* C$_6$Br$_4$O$_6$Ru$_2$ (No. 12), +1.2% shear deformation between [100] and [010]: rVV10 calculated band gap 2.04 eV
* CdO (cadmium monoxide) (No. 186): r2SCAN a 3.623 Å, c-axis lattice parameter 11.62 Å, ρ$_{calc}$ 6.455 g/cm3, average nearest-neighbor distance 2.204 Å [observed: CdO (cubic, Fm-3m): density = 8150 kg/m³ (298 K)]
* Ni$_3$AgCuAl$_3$ (No. 25): TM cell volume per atom 12.6 Å^3/atom
* YTiF$_6$ (No. 225), under biaxial strain of +1% in the (110) plane, other dimensions fixed: PET-OMat-S (machine-learned potential) strain energy E$_s$ 2.087 meV per atom, average in-plane normal stress (+ tensile, − compressive) 1.808 GPa
* PdPtGe (No. 186): PBEsol formation energy -0.48 eV/atom
* Tl$_2$CuNiCl$_6$ (No. 164): PBEsol DOS near E$_F$ (about ±0.2 eV) 0.416 states/eV per atom, spin polarisation near the Fermi level 84.39 %, maximum site-projected spin moment 1.188 μB
* HfZr$_5$C$_6$ (No. 12), +1.5% isotropic strain within the (100) plane: PET-OMAD-S (machine-learned potential) cell volume per atom 12.9 Å^3/atom
* Na$_4$C$_4$P$_3$N (No. 38): r2SCAN calculated band gap 2.44 eV
* YSiGe (P-6m2), P-6m2 order with 100% unlike pairs: PBEsol cell volume per atom 19.8 Å^3/atom
* cubic perovskite strontium titanium trioxide, -1.2% isotropic strain within the (111) plane: SevenNet-l3i5 (machine-learned potential) strain energy E$_s$ 3.706 meV per atom, average in-plane normal stress (+ tensile, − compressive) -4.091 GPa
* TaCoSi (No. 62): LDA (VWN) DOS near E$_F$ (about ±0.4 eV) 0.468 states/eV per atom
* WCo (No. 51): r2SCAN cell volume per atom 12.8 Å^3/atom
* Sc$_4$AsP$_3$S$_8$Se$_8$ (No. 5): r2SCAN formation energy -0.87 eV/atom
* Mg4ZnCdO6 (C2), +2% uniaxial strain along [010], other dimensions held: r2SCAN m$_h$* (harmonic average over directions) 0.962 m0, strain energy E$_s$ 3.568 meV per atom, σ (uniaxial, tension positive) 5.878 GPa
* MgLa$_3$Ru (No. 221), +1% isotropic strain within the (001) plane: AM05 cell volume per atom 33.4 Å^3/atom
* Na$_2$AlGaTe$_4$ (No. 7): GAM m$_h$* (harmonic average over directions) 0.455 m0
* LaPdPtGe$_2$ (No. 119): HSE06 cell volume per atom 19.4 Å^3/atom
* NbCdI$_4$ (No. 12), keeping the VCdI$_4$ lattice: rev-vdW-DF2 (remark: doubtful: a missing or small moment may come from starting with too little spin, or none) DOS near E$_F$ (about ±0.2 eV) 1.001 states/eV per atom
* CrV$_3$P$_4$ (No. 6), under biaxial strain of +2% in the (001) plane, other dimensions fixed: r2SCAN+rVV10 DOS near E$_F$ (about ±0.2 eV) 0.535 states/eV per atom
* V$_3$Co$_7$ (No. 12): PBEsol cell volume per atom 10.6 Å^3/atom
* Y$_2$NBi (No. 129), +4.5% shear deformation between [100] and [001]: r2SCAN DOS near E$_F$ (about ±0.2 eV) 0.063 states/eV per atom, strain energy E$_s$ 3.424 meV per atom, stress in shear 1.044 GPa
* Ca$_4$As$_2$ClI (No. 166): HSE06 cell volume per atom 29.2 Å^3/atom
* Fe$_3$Pt$_{12}$Al (No. 123): PET-OMat-S (machine-learned potential) (remark: not the ground state) K$_0$ 207 GPa
* SrCoZnGa2 (P4/mmm): TM formation energy -0.26 eV/atom